Computed values

| Formula | Symmetry | Theory | Formation energy [eV per atom] |
|---|---|---|---|
| Sc2B2O | Amm2, no. 38 | r²SCAN | -1.56 |
| TiNi9Ge2 | Cmmm | r²SCAN | -0.31 |
| Mo2Ni3P | P63/mmc, no. 194 | r²SCAN | -0.32 |
| TaV2WB2 | Amm2, no. 38 | r²SCAN | -0.59 |